Computed values

At the HSE level, cubic GeC₂N₄ [Pn3̄m] (at the lattice parameters of SiC₂N₄) shows a theoretical smallest direct gap of 5.656 eV.
At the r²SCAN level, tetragonal CaBa₃S₄ [P4/mmm] shows a theoretical VBM–CBM gap of 2.49 eV.
According to r²SCAN, tetragonal Li₃Ag₅ [P4/mmm] (pressure: 3 GPa) has an electronic DOS in a window of about ±0.2 eV centered on the Fermi energy of 0.321 states/eV per atom.
According to GGA-PBEsol, AgIn3N2Se2 [P-4m2] has a formation energy of -0.11 eV/atom.